1. RaCa2O3 in P-3m1: r2SCAN incompressibility 93 GPa